Calculated properties

| formula | space group | case | theory | result |
|---|---|---|---|---|
| Ba2F5 | Ibam | - | DFT-r2SCAN | average Bader charge of Ba 1.73 e; average Bader charge of F -0.69 e |
| Sc6Sb2TeSe3 | C2/m | - | DFT-r2SCAN | bare Drude plasma energy 3.09 eV; lowest principal unscreened plasma frequency 2.62 eV; lowest plasmon energy ħω_pl 17.22 eV; solar absorptance of an opaque sample 56 %; visible light transmittance of a 10 nm film 49 %; width of the energy range where the principal components of Re ε differ in sign 0.00 eV |
| Gd5In3 | I4/mcm | Mössbauer signal from 155Gd nuclei | DFT-r2SCAN | average isomer shift relative to the SmPd3 source 0.33 mm/s |
| Y2RuSnSi | C2/m | - | DFT-HSE06 | calculated band gap E_g 0.00 eV |
| K2LaCeS4 | P2/m | - | r²SCAN+rVV10 | energy offset ΔE to the next same-spin valence band 2.02 eV; energy offset to the valence-band maximum of the other spin channel 2.05 eV |
| Cs2PaUO6 | Fm-3m | - | DFT-r2SCAN | energy above the hull (EAH) 3 meV atom⁻¹; atomisation energy per atom 6.23 eV per atom; theoretical density 8.06 g cm⁻³; ΔE_f with SOC -3.224 eV per atom |
| LaPt2Sb2 | P21/m | - | DFT-r2SCAN | formation energy -0.99 eV per atom |
| MgZn2WO6 | R3 | - | DFT-r2SCAN | ∂E_g/∂p 5.1 meV/GPa; calculated hydrostatic deformation potential of the gap (dE_g/dlnV) -0.80 eV; calculated logarithmic volume derivative of the minimum direct bandgap -0.55 eV; modulus of hydrostatic compression 156 GPa |